DFT (r2SCAN) run on cesium chromium hydride Cs2CrH5 (P4/mmm, #123) finished: largest site-resolved magnetic moment = 2.23 μB, μ_0M = 0.00 T, lowest energy among non-FM spin configurations, referenced to FM = -45 meV per magnetic atom
DFT (r2SCAN) run on (210)-oriented CdAgSCl surface (P4/mmm, #123) finished: ionization energy = 5.3 eV
HSE06+D3 run on B2O3 (P212121) finished: calculated E_g (direct) = 8.21 eV, density = 2.02 g cm⁻³, energy relative to the most stable decomposition products = 36 meV/atom; vs experiment: B2O3 (amorphous): density = 1.844 g/cm³ (298 K, glass, 18-25 C)
DFT (r2SCAN) run on orthorhombic ZnSiN2 (Pna21), (320) surface (remark: may be polar) finished: surface energy γ = 2.4 J m⁻²
Boltzmann equation in the hybrid HSE06, with Mn's mass set to 9 run on ZnMnS2 (P-4m2), temperature: 300, mass of: Mn, mass: 9.0 (remark: without scattering by spins) finished: direction-averaged lattice thermal conductivity κ_lat at 300 K from the HSE06 phonon BTE with one element's atomic mass altered = 19.48 W/m·K, lattice thermal conductivity along the most conductive direction at 300 K from the Boltzmann transport equation (HSE06, atomic mass of one element changed) = 20.73 W/m·K, phonon thermal conductivity κ_ph in the lowest-κ direction at 300 K, from the Boltzmann equation with the HSE06 hybrid functional and a modified mass for one element = 16.98 W/m·K, HSE06 BTE anisotropy factor of κ_lat (max/min over directions) at T = 300 K with the mass of one atomic species changed = 1.22, directionally averaged lattice thermal conductivity of the isotopically pure crystal at 300 K from the Boltzmann transport equation using HSE06, with an altered atomic mass for one element = 20.78 W/m·K, κ_lat(300 K) along the a axis from the BTE with HSE06 force constants and mass substitution on one element = 20.73 W/m·K
DFT (PBEsol) run on niobium molybdenum carbide NbMo2C2 (Cmcm, #63) finished: E_form = -0.2 eV/atom
DD-RSH-CAM run on MgSiN2 (P41212, #92) finished: calculated difference between the lowest direct and fundamental band gaps (E_dir − E_g) in DD-RSH-CAM = 0.00 eV
DFT (r2SCAN) run on scandium titanium tantalum nitride Sc7Ti2TaN10 (C2/m, #12) finished: E_form = -2.1 eV/atom